hexagonal Ir₄B₅ (space group P6₃/mmc, #194), face: (0 0 1) | a learned potential, on slabs that it relaxed and DFT didn't | weighted surface energy ⟨γ⟩ from the Wulff construction (slabs optimised with an ML potential, not with DFT): 2.40 J/m^2 | Wulff area fraction of the main facet family from slabs relaxed with a machine-learning potential but not with DFT: 32 % | equilibrium crystal shape (ECS) flatness (slabs relaxed by ML potential, not DFT): 1 | elongation of the Wulff polyhedron based on surface slabs relaxed by a machine-learned force field instead of DFT: 1.27 | Wulff shape sphericity (MLIP-relaxed slabs, no DFT relaxation): 0.95 | area fraction of {001} facets in the Wulff shape (MLIP-relaxed slabs, no DFT relaxation): 7 %
La3NTe (space group P63/mmc) | a learned potential, on slabs that it relaxed and DFT didn't | weighted surface energy ⟨γ⟩ from the Wulff construction (slabs optimised with an ML potential, not with DFT): 0.71 J/m^2 | Wulff area fraction of the main facet family from slabs relaxed with a machine-learning potential but not with DFT: 52 % | equilibrium crystal shape (ECS) flatness (slabs relaxed by ML potential, not DFT): 1 | elongation of the Wulff polyhedron based on surface slabs relaxed by a machine-learned force field instead of DFT: 1.55 | Wulff shape sphericity (MLIP-relaxed slabs, no DFT relaxation): 0.93
monoclinic SnPdCa₃O₆ (space group C2/c, #15) | a learned potential, on slabs that it relaxed and DFT didn't | weighted surface energy ⟨γ⟩ from the Wulff construction (slabs optimised with an ML potential, not with DFT): 1.17 J/m^2 | Wulff area fraction of the main facet family from slabs relaxed with a machine-learning potential but not with DFT: 45 % | equilibrium crystal shape (ECS) flatness (slabs relaxed by ML potential, not DFT): 1.3 | elongation of the Wulff polyhedron based on surface slabs relaxed by a machine-learned force field instead of DFT: 1.24 | Wulff shape sphericity (MLIP-relaxed slabs, no DFT relaxation): 0.91
TiO2-II (space group Pbcn) | a learned potential, on slabs that it relaxed and DFT didn't | weighted surface energy ⟨γ⟩ from the Wulff construction (slabs optimised with an ML potential, not with DFT): 1.32 J/m^2 | Wulff area fraction of the main facet family from slabs relaxed with a machine-learning potential but not with DFT: 50 % | equilibrium crystal shape (ECS) flatness (slabs relaxed by ML potential, not DFT): 1.07 | elongation of the Wulff polyhedron based on surface slabs relaxed by a machine-learned force field instead of DFT: 1.07 | Wulff shape sphericity (MLIP-relaxed slabs, no DFT relaxation): 0.95
monoclinic PbS (lead monosulfide) (space group P2₁/c, #14) | a learned potential, on slabs that it relaxed and DFT didn't | weighted surface energy ⟨γ⟩ from the Wulff construction (slabs optimised with an ML potential, not with DFT): 0.33 J/m^2 | Wulff area fraction of the main facet family from slabs relaxed with a machine-learning potential but not with DFT: 44 % | equilibrium crystal shape (ECS) flatness (slabs relaxed by ML potential, not DFT): 1.76 | elongation of the Wulff polyhedron based on surface slabs relaxed by a machine-learned force field instead of DFT: 1.03 | Wulff shape sphericity (MLIP-relaxed slabs, no DFT relaxation): 0.87
La3Mg3HfTaO12 (space group Ia-3) | a learned potential, on slabs that it relaxed and DFT didn't | weighted surface energy ⟨γ⟩ from the Wulff construction (slabs optimised with an ML potential, not with DFT): 1.64 J/m^2 | Wulff area fraction of the main facet family from slabs relaxed with a machine-learning potential but not with DFT: 41 % | equilibrium crystal shape (ECS) flatness (slabs relaxed by ML potential, not DFT): 1 | elongation of the Wulff polyhedron based on surface slabs relaxed by a machine-learned force field instead of DFT: 1 | Wulff shape sphericity (MLIP-relaxed slabs, no DFT relaxation): 0.97
cubic Rb₂TeSe₃ (space group P2₁3, #198) | a learned potential, on slabs that it relaxed and DFT didn't | weighted surface energy ⟨γ⟩ from the Wulff construction (slabs optimised with an ML potential, not with DFT): 0.19 J/m^2 | Wulff area fraction of the main facet family from slabs relaxed with a machine-learning potential but not with DFT: 59 % | equilibrium crystal shape (ECS) flatness (slabs relaxed by ML potential, not DFT): 1 | elongation of the Wulff polyhedron based on surface slabs relaxed by a machine-learned force field instead of DFT: 1 | Wulff shape sphericity (MLIP-relaxed slabs, no DFT relaxation): 0.93
rhombohedral Ga₂TaTi₂C₂ (space group R3̄m, #166) | a learned potential, on slabs that it relaxed and DFT didn't | weighted surface energy ⟨γ⟩ from the Wulff construction (slabs optimised with an ML potential, not with DFT): 1.57 J/m^2 | Wulff area fraction of the main facet family from slabs relaxed with a machine-learning potential but not with DFT: 48 % | equilibrium crystal shape (ECS) flatness (slabs relaxed by ML potential, not DFT): 1.53 | elongation of the Wulff polyhedron based on surface slabs relaxed by a machine-learned force field instead of DFT: 1 | Wulff shape sphericity (MLIP-relaxed slabs, no DFT relaxation): 0.84
hexagonal Ni₂Lu₂I (space group P6₃/mmc, #194), face: (0 0 1) | a learned potential, on slabs that it relaxed and DFT didn't | weighted surface energy ⟨γ⟩ from the Wulff construction (slabs optimised with an ML potential, not with DFT): 0.76 J/m^2 | Wulff area fraction of the main facet family from slabs relaxed with a machine-learning potential but not with DFT: 53 % | equilibrium crystal shape (ECS) flatness (slabs relaxed by ML potential, not DFT): 2.53 | elongation of the Wulff polyhedron based on surface slabs relaxed by a machine-learned force field instead of DFT: 1 | Wulff shape sphericity (MLIP-relaxed slabs, no DFT relaxation): 0.81 | area fraction of {001} facets in the Wulff shape (MLIP-relaxed slabs, no DFT relaxation): 53 %
tetragonal Fe₄NaAs₂ (space group P4₂/mnm, #136) | a learned potential, on slabs that it relaxed and DFT didn't | weighted surface energy ⟨γ⟩ from the Wulff construction (slabs optimised with an ML potential, not with DFT): 1.25 J/m^2 | Wulff area fraction of the main facet family from slabs relaxed with a machine-learning potential but not with DFT: 32 % | equilibrium crystal shape (ECS) flatness (slabs relaxed by ML potential, not DFT): 1 | elongation of the Wulff polyhedron based on surface slabs relaxed by a machine-learned force field instead of DFT: 1.1 | Wulff shape sphericity (MLIP-relaxed slabs, no DFT relaxation): 0.96
Rb5NaAl3O3(BO3)3 (space group P1) | a learned potential, on slabs that it relaxed and DFT didn't | weighted surface energy ⟨γ⟩ from the Wulff construction (slabs optimised with an ML potential, not with DFT): 0.55 J/m^2 | Wulff area fraction of the main facet family from slabs relaxed with a machine-learning potential but not with DFT: 44 % | equilibrium crystal shape (ECS) flatness (slabs relaxed by ML potential, not DFT): 1.71 | elongation of the Wulff polyhedron based on surface slabs relaxed by a machine-learned force field instead of DFT: 1.65 | Wulff shape sphericity (MLIP-relaxed slabs, no DFT relaxation): 0.82
rhombohedral W₇La₆O₃₀ (space group R3̄, #148) | a learned potential, on slabs that it relaxed and DFT didn't | weighted surface energy ⟨γ⟩ from the Wulff construction (slabs optimised with an ML potential, not with DFT): 0.78 J/m^2 | Wulff area fraction of the main facet family from slabs relaxed with a machine-learning potential but not with DFT: 66 % | equilibrium crystal shape (ECS) flatness (slabs relaxed by ML potential, not DFT): 1 | elongation of the Wulff polyhedron based on surface slabs relaxed by a machine-learned force field instead of DFT: 1.7 | Wulff shape sphericity (MLIP-relaxed slabs, no DFT relaxation): 0.88
tetragonal KGaO₂ (potassium metagallate) (space group I4̄2d, #122), face: (0 0 1) | a learned potential, on slabs that it relaxed and DFT didn't | weighted surface energy ⟨γ⟩ from the Wulff construction (slabs optimised with an ML potential, not with DFT): 1.15 J/m^2 | Wulff area fraction of the main facet family from slabs relaxed with a machine-learning potential but not with DFT: 49 % | equilibrium crystal shape (ECS) flatness (slabs relaxed by ML potential, not DFT): 1 | elongation of the Wulff polyhedron based on surface slabs relaxed by a machine-learned force field instead of DFT: 1.09 | Wulff shape sphericity (MLIP-relaxed slabs, no DFT relaxation): 0.95 | area fraction of {001} facets in the Wulff shape (MLIP-relaxed slabs, no DFT relaxation): 5 %
monoclinic TiHfYKO₆ (space group P2₁/c, #14) | a learned potential, on slabs that it relaxed and DFT didn't | weighted surface energy ⟨γ⟩ from the Wulff construction (slabs optimised with an ML potential, not with DFT): 0.54 J/m^2 | Wulff area fraction of the main facet family from slabs relaxed with a machine-learning potential but not with DFT: 72 % | equilibrium crystal shape (ECS) flatness (slabs relaxed by ML potential, not DFT): 4.46 | elongation of the Wulff polyhedron based on surface slabs relaxed by a machine-learned force field instead of DFT: 1.15 | Wulff shape sphericity (MLIP-relaxed slabs, no DFT relaxation): 0.62
NaTa2Sb (space group P4/nmm) | a learned potential, on slabs that it relaxed and DFT didn't | weighted surface energy ⟨γ⟩ from the Wulff construction (slabs optimised with an ML potential, not with DFT): 0.59 J/m^2 | Wulff area fraction of the main facet family from slabs relaxed with a machine-learning potential but not with DFT: 64 % | equilibrium crystal shape (ECS) flatness (slabs relaxed by ML potential, not DFT): 3.5 | elongation of the Wulff polyhedron based on surface slabs relaxed by a machine-learned force field instead of DFT: 1 | Wulff shape sphericity (MLIP-relaxed slabs, no DFT relaxation): 0.69
Ca3Al2F12 (space group Ia-3d) | a learned potential, on slabs that it relaxed and DFT didn't | weighted surface energy ⟨γ⟩ from the Wulff construction (slabs optimised with an ML potential, not with DFT): 0.62 J/m^2 | Wulff area fraction of the main facet family from slabs relaxed with a machine-learning potential but not with DFT: 63 % | equilibrium crystal shape (ECS) flatness (slabs relaxed by ML potential, not DFT): 1 | elongation of the Wulff polyhedron based on surface slabs relaxed by a machine-learned force field instead of DFT: 1 | Wulff shape sphericity (MLIP-relaxed slabs, no DFT relaxation): 0.93
cubic Sr₂Sb₂O₇ (strontium pyroantimonate) (space group Fd3̄m, #227) | a learned potential, on slabs that it relaxed and DFT didn't | weighted surface energy ⟨γ⟩ from the Wulff construction (slabs optimised with an ML potential, not with DFT): 1.47 J/m^2 | Wulff area fraction of the main facet family from slabs relaxed with a machine-learning potential but not with DFT: 62 % | equilibrium crystal shape (ECS) flatness (slabs relaxed by ML potential, not DFT): 1 | elongation of the Wulff polyhedron based on surface slabs relaxed by a machine-learned force field instead of DFT: 1 | Wulff shape sphericity (MLIP-relaxed slabs, no DFT relaxation): 0.98
Hf2B3Sb (space group P-3m1) | a learned potential, on slabs that it relaxed and DFT didn't | weighted surface energy ⟨γ⟩ from the Wulff construction (slabs optimised with an ML potential, not with DFT): 0.55 J/m^2 | Wulff area fraction of the main facet family from slabs relaxed with a machine-learning potential but not with DFT: 85 % | equilibrium crystal shape (ECS) flatness (slabs relaxed by ML potential, not DFT): 10.35 | elongation of the Wulff polyhedron based on surface slabs relaxed by a machine-learned force field instead of DFT: 1 | Wulff shape sphericity (MLIP-relaxed slabs, no DFT relaxation): 0.44
columbite-type tin(IV) oxide | a learned potential, on slabs that it relaxed and DFT didn't | weighted surface energy ⟨γ⟩ from the Wulff construction (slabs optimised with an ML potential, not with DFT): 1.78 J/m^2 | Wulff area fraction of the main facet family from slabs relaxed with a machine-learning potential but not with DFT: 43 % | equilibrium crystal shape (ECS) flatness (slabs relaxed by ML potential, not DFT): 1.07 | elongation of the Wulff polyhedron based on surface slabs relaxed by a machine-learned force field instead of DFT: 1.05 | Wulff shape sphericity (MLIP-relaxed slabs, no DFT relaxation): 0.95
pyrochlore gadolinium titanate | a learned potential, on slabs that it relaxed and DFT didn't | weighted surface energy ⟨γ⟩ from the Wulff construction (slabs optimised with an ML potential, not with DFT): 1.41 J/m^2 | Wulff area fraction of the main facet family from slabs relaxed with a machine-learning potential but not with DFT: 99 % | equilibrium crystal shape (ECS) flatness (slabs relaxed by ML potential, not DFT): 1 | elongation of the Wulff polyhedron based on surface slabs relaxed by a machine-learned force field instead of DFT: 1 | Wulff shape sphericity (MLIP-relaxed slabs, no DFT relaxation): 0.93
cubic ScZnCu₃Te₄ (space group P4̄3m, #215) | a learned potential, on slabs that it relaxed and DFT didn't | weighted surface energy ⟨γ⟩ from the Wulff construction (slabs optimised with an ML potential, not with DFT): 0.52 J/m^2 | Wulff area fraction of the main facet family from slabs relaxed with a machine-learning potential but not with DFT: 41 % | equilibrium crystal shape (ECS) flatness (slabs relaxed by ML potential, not DFT): 1 | elongation of the Wulff polyhedron based on surface slabs relaxed by a machine-learned force field instead of DFT: 1 | Wulff shape sphericity (MLIP-relaxed slabs, no DFT relaxation): 0.97
tetragonal Zn₂Ir₂B (space group P4/mbm, #127), face: (0 0 1) | a learned potential, on slabs that it relaxed and DFT didn't | weighted surface energy ⟨γ⟩ from the Wulff construction (slabs optimised with an ML potential, not with DFT): 2.25 J/m^2 | Wulff area fraction of the main facet family from slabs relaxed with a machine-learning potential but not with DFT: 42 % | equilibrium crystal shape (ECS) flatness (slabs relaxed by ML potential, not DFT): 1.08 | elongation of the Wulff polyhedron based on surface slabs relaxed by a machine-learned force field instead of DFT: 1 | Wulff shape sphericity (MLIP-relaxed slabs, no DFT relaxation): 0.97 | area fraction of {001} facets in the Wulff shape (MLIP-relaxed slabs, no DFT relaxation): 16 %
orthorhombic SrNiO₃ (strontium nickelate) (space group Pnma, #62) | a learned potential, on slabs that it relaxed and DFT didn't | weighted surface energy ⟨γ⟩ from the Wulff construction (slabs optimised with an ML potential, not with DFT): 1.08 J/m^2 | Wulff area fraction of the main facet family from slabs relaxed with a machine-learning potential but not with DFT: 45 % | equilibrium crystal shape (ECS) flatness (slabs relaxed by ML potential, not DFT): 1.07 | elongation of the Wulff polyhedron based on surface slabs relaxed by a machine-learned force field instead of DFT: 2.11 | Wulff shape sphericity (MLIP-relaxed slabs, no DFT relaxation): 0.86
cubic Co₄GeSi₇ (space group Fd3̄m, #227) | a learned potential, on slabs that it relaxed and DFT didn't | weighted surface energy ⟨γ⟩ from the Wulff construction (slabs optimised with an ML potential, not with DFT): 1.73 J/m^2 | Wulff area fraction of the main facet family from slabs relaxed with a machine-learning potential but not with DFT: 71 % | equilibrium crystal shape (ECS) flatness (slabs relaxed by ML potential, not DFT): 1 | elongation of the Wulff polyhedron based on surface slabs relaxed by a machine-learned force field instead of DFT: 1 | Wulff shape sphericity (MLIP-relaxed slabs, no DFT relaxation): 0.91